First-principles data

Within DFT (LDA), ordered CdSe0.5Te0.5 [P3m1, No. 156] is found to have a formation energy of -0.4 eV/atom.
Ag3 Cu2 Ni1 Sn2 [Pmm2, No. 25] was studied in DFT-PBEsol, where its formation energy equals 0.0 eV/atom.
In1 Na1 S1 [P4/mmm, No. 123] was studied in DFT (LDA), where its formation energy equals -0.5 eV/atom.
In4YAl3N8 [Cm] was studied in DFT (LDA) (remark: doubtful: it includes the strain energy of another functional's geometry), where its formation energy equals -0.9 eV/atom.